Calculations on the Pb<sub>Nb</sub> defect in rhombohedral lithium niobate (R3c, No. 161) with HSE (remark: this charge state isn't settled) yield a distance between Pb and its nearest neighbor O in the -3 charge state of 2.29 angstrom and a magnitude of the Pb displacement from its lattice site for defect charge -3 of 0.13 angstrom.
With DD-RSH-CAM, we obtain for Pb on Ce's site in cubic CeO2 a distance between Pb and its nearest neighbor O in the 0 charge state of 2.32 angstrom, a magnitude of the Pb displacement from its lattice site for defect charge 0 of 0.00 angstrom, a distance between Pb and its nearest neighbor O in the -2 charge state of 2.55 angstrom and a magnitude of the Pb displacement from its lattice site for defect charge -2 of 0.00 angstrom.